DFT results

At the HSE06 hybrid DFT level, YSc4AlIn2N8 (Pm) (remark: doubtful: it includes the strain energy of another functional's geometry) shows a formation energy referenced to the Pm phases of YSc4In3N8 and YSc4Al3N8 of 10.86 meV/atom.